Computed values

[DFT (PBEsol)] Ti2ScCa2BaO9 in P-3m1 (remark: doubtful: the cell and its end members may not have kept one structure): Ba3ScTi2O9–Ca3ScTi2O9 mixing energy (P-3m1 endmembers as reference) = 8.964 meV per atom